Compound & Space group & System & Theory & Result \\
\hline
In2Al2PSb3 & R3m & -2% biaxial strain in the (0001) plane & r²SCAN & lowest optical phonon at the zone centre (negative if imaginary) 29.01 cm⁻¹ \\
KRb3Pd2H4 & Amm2 & -0.8% uniaxial strain along [010] & DD-RSH-CAM & computed band gap 2.3 eV \\
Al₂In₃As₅ & I-4m2, no. 119 & - & HSE & computed band gap 1.1 eV \\
HfGaInMgO₆ & R3, no. 146 & - & DFT-LDA & hole mass (harmonic mean over directions) 2.525 m_e \\
Cs2B2ZrO6 & R-3m & - & r²SCAN & formation energy -2.8 eV per atom \\
Al₂ZnAgBa & Imm2, no. 44 & - & HSE & density of states within about 0.2 eV of the Fermi level 0.553 states/eV per atom \\
BAl2N3 & Imm2 & - & GGA-PBEsol & highest zone-centre vibration of the computed cell 877.5 cm⁻¹ \\
Al₄PAs₂Sb & R3m, no. 160 & at 3 GPa & r²SCAN & change in volume -3.756 % \\